DFT results

| compound | case | theory | remark | result |
|---|---|---|---|---|
| interstitial O in amorphous In-Ga-Zn oxide (In:Ga:Zn = 2:3:1) | at a site where it rests at charge 0 as a peroxide ion, with O bonded to Ga at 1.90 Å, In at 2.16 Å, and O bonded to Ga at 1.94 Å, Zn at 2.18 Å | DFT-r2SCAN | a learned potential made the glass; not checked against measurements, and a related check on crystals missed; a single hole may be bound too weakly; one site in one model; includes a lasting rearrangement of the glass | effective electron–electron correlation energy U -0.12 eV |
| oxygen vacancy near the SiO2/GaN(1-100) interface | z = 3.9 Å into a-SiO2 (z = 0 at interface 1), bonding neighbors: 2 Si | HISS | one site in one model; the same calculation in HSE06 missed its lab check | disproportionation energy U_eff for 2 D^q → D^(q+1) + D^(q−1), q = +1 -1.11 eV |
| W at the Hf site near the interface of a-HfO2 on ML WSe2 | z = 3.4 Å into a-HfO2 (z = 0 at interface 1), bonding neighbors: 6 O | TASK | one site in one model; the same calculation in HSE06 missed its lab check | disproportionation energy U_eff for 2 D^q → D^(q+1) + D^(q−1), q = +1 0.41 eV; disproportionation energy U_eff for 2 D^q → D^(q+1) + D^(q−1), q = 0 0.81 eV; disproportionation energy U_eff for 2 D^q → D^(q+1) + D^(q−1), q = -1 0.29 eV |
| oxygen vacancy close to the interface between amorphous SiO2 and (010) β-Ga2O3 | 0.8 Å into the β-Ga2O3 from interface 1, at a site bonded to 2 Ga + 1 Si | DFT-HSE06 | one site in one model; includes a wider rearrangement of the stack; this method missed its lab check | disproportionation energy U_eff for 2 D^q → D^(q+1) + D^(q−1), q = +1 -0.29 eV |
| interface-adjacent O vacancy for o-HfO2(100) on a-SiO2 | 5.7 Å from interface 2 on the orthorhombic HfO2 side, site coordinated by 3 Hf | DFT-HSE06 | one site in one model; this method missed its lab check | disproportionation energy U_eff for 2 D^q → D^(q+1) + D^(q−1), q = 0 1.27 eV; disproportionation energy U_eff for 2 D^q → D^(q+1) + D^(q−1), q = -1 -0.06 eV |
| nitrogen vacancy near the Si3N4/GaN(1-100) interface | z = 3.5 Å into a-Si3N4 (z = 0 at interface 2), bonding neighbors: 3 Si | TASK | one site in one model; the defect moves or rebonds away from this site; the same calculation in HSE06 missed its lab check | disproportionation energy U_eff for 2 D^q → D^(q+1) + D^(q−1), q = 0 -0.88 eV |
| H_i near Al2O3/As-terminated GaAs(001) | interface 2: Al2O3/bottom GaAs(001) face, termination: As, depth into GaAs: 1.0 Å, bonded neighbors: 1 As (charge +1), 1 As (charge -1) | TASK | one site in one model; the same calculation in HSE06 missed its lab check | disproportionation energy U_eff for 2 D^q → D^(q+1) + D^(q−1), q = 0 -0.46 eV |
| a Ga vacancy near the interface of Al2SiO5 on GaN(0001) | 3.5 Å into the GaN from interface 1, the Ga face, (0001), of GaN against Al2SiO5, at a site bonded to 4 N | DFT-HSE06 | one site in one model; the defect moves or rebonds away from this site; includes a wider rearrangement of the stack; not converged with the cell's size; this method missed its lab check | disproportionation energy U_eff for 2 D^q → D^(q+1) + D^(q−1), q = +2 0.71 eV; disproportionation energy U_eff for 2 D^q → D^(q+1) + D^(q−1), q = +1 0.01 eV |
| near-interfacial O_i defect in an a-HfO2/a-Al2O3 stack | layer: amorphous Al2O3, distance from interface 1: 4.9 Å, bonded atoms: 2 Al + 1 O (charge 0), 3 Al (charge -2) | DFT-HSE06 | one site in one model; the defect moves or rebonds away from this site; not converged with the cell's size; its depth differs with its charge; this method missed its lab check | disproportionation energy U_eff for 2 D^q → D^(q+1) + D^(q−1), q = -1 -0.53 eV |
| an O vacancy near the interface of amorphous Al2O3 on β-Ga2O3(-201) | 3.7 Å into the amorphous Al2O3 from interface 1, at a site bonded to 3 Al | DFT-r2SCAN | one site in one model; a lower structure may be missing; the same calculation in HSE06 missed its lab check | disproportionation energy U_eff for 2 D^q → D^(q+1) + D^(q−1), q = +1 -0.10 eV |
| V_C near the nitrided SiO2/4H-SiC interface on the polar faces | 0.8 Å into the 4H-SiC from interface 2, the C face, (000-1), of 4H-SiC against nitrided SiO2, at a site bonded to 1 O + 3 Si | DFT-r2SCAN | one site in one model; the same calculation in HSE06 missed its lab check | disproportionation energy U_eff for 2 D^q → D^(q+1) + D^(q−1), q = 0 2.42 eV; disproportionation energy U_eff for 2 D^q → D^(q+1) + D^(q−1), q = -1 0.15 eV |
| interstitial In near the interface of amorphous Al2O3 on amorphous InGa3Zn2O8 | 4.9 Å into the amorphous Al2O3 from interface 2, bonded to 5 O at charge +3, bonded to 2 O at charge +1 | DFT-HSE06 | one site in one model; includes a wider rearrangement of the stack; the defect moves or rebonds away from this site; this method missed its lab check | disproportionation energy U_eff for 2 D^q → D^(q+1) + D^(q−1), q = +2 -0.25 eV |
| interstitial H near the SiO2/Si0.75Ge0.25(110) interface, with the Si0.75Ge0.25 strained to Si | 9.5 Å from interface 2 inside Si0.75Ge0.25, charge-dependent bonding: 2 Si at +1, 1 Si at -1 | DFT-r2SCAN | one site in one model; the same calculation in HSE06 missed its lab check | disproportionation energy U_eff for 2 D^q → D^(q+1) + D^(q−1), q = 0 -0.35 eV |
| N on O's site near the interface of Al2O3 on Al0.25Ga0.75N(0001) | 2.9 Å into the amorphous Al2O3 from interface 2, the N face, (000-1), of Al0.25Ga0.75N against Al2O3, at a site bonded to 3 Al | TASK | one site in one model; includes a wider rearrangement of the stack; not converged with the cell's size; its depth differs with its charge; the same calculation in HSE06 missed its lab check | disproportionation energy U_eff for 2 D^q → D^(q+1) + D^(q−1), q = +2 0.89 eV |
| N replacing O near the interface of an amorphous HfO2 layer on amorphous In3GaZn2O8 | z = 2.6 Å into a-In3GaZn2O8 (z = 0 at interface 1), bonding neighbors: 3 In, 1 Zn | DFT-r2SCAN | one site in one model; includes a wider rearrangement of the stack; the same calculation in HSE06 missed its lab check | disproportionation energy U_eff for 2 D^q → D^(q+1) + D^(q−1), q = +1 -0.16 eV; disproportionation energy U_eff for 2 D^q → D^(q+1) + D^(q−1), q = 0 -0.01 eV |
| interstitial Si near the interface of SiO2 on Si(001) (model 3) | at a depth of 0.2 Å in amorphous SiO2 from interface 1, first shell of 2 O + 2 Si for defect charge +2 and 1 O + 2 Si for 0 | TASK | one site in one model; the defect moves or rebonds away from this site; its depth differs with its charge; the same calculation in HSE06 missed its lab check | disproportionation energy U_eff for 2 D^q → D^(q+1) + D^(q−1), q = +1 1.16 eV |